First-principles data

We ran r2SCAN on AlTiPt6 (P4/mmm) (on the lattice of MgTiPt6) and found that its mean distance to the nearest neighbour is 2.763 Å and its mean distance from the Al site to its 12 nearest neighbours is 2.780 Å.

When V4GaSiC2 (P-6m2, #187) is calculated with HSE06, the volume is 11.3 Å³/atom.

When NbV2C (Cmcm, #63) is calculated with SevenNet-l3i5 (machine-learned potential), the bulk modulus is 246 GPa.

We ran MACE-MPA-0 (machine-learned potential) on ScAu5Si (P4/mmm, #123) and found that its elastic constant C44 is 19.52 GPa, its Poisson's ratio (Hill average) is 0.404, its longitudinal speed of sound in a polycrystal is 3.200 km/s, its transverse speed of sound in a polycrystal is 1.286 km/s and its elastic Debye temperature is 164.5 K.

We ran HSE06 on MnAl (Pm-3m, #221) (biaxial ε∥ = +1%, (111) plane) (remark: without LO-TO splitting) and found that its top optical phonon is 285 cm-1.

We ran MACE-MPA-0 (machine-learned potential) on Zn7S5SeTe (R3m, #160) and found that its lowest optical phonon at the zone centre (negative if imaginary) is -63.98 cm⁻¹.

We ran EAM (force field) on Pt3Ni2Au (P4/mmm) and found that its lowest optical phonon at the zone centre (negative if imaginary) is 52.22 cm⁻¹.

When BeHg4SSe4 (R3m) is calculated with r2SCAN (remark: without LO-TO splitting), the top optical phonon is 525 cm-1.

When In2AlP2As (P3m1, #156) (biaxial ε∥ = -4.5%, (0001) plane) is calculated with TM, the volume is 22.9 Å³/atom.

We ran r2SCAN+D3(BJ) on VS2 (R-3m, #166) (biaxial ε∥ = +1.6%, (0001) plane) and found that its net moment is 0.31 μB/atom.

When MgPbF6 (Fm-3m) is calculated with PBEsol (remark: without LO-TO splitting), the top optical phonon is 597 cm-1.

When HfTiSi2O8 (I-4m2, #119) (using the HfSnSi2O8 cell parameters) is calculated with PBEsol+DMFT, the largest lasting moment of a d shell in the paramagnet is 0.000 μB and the largest instantaneous moment of a d shell is 1.144 μB.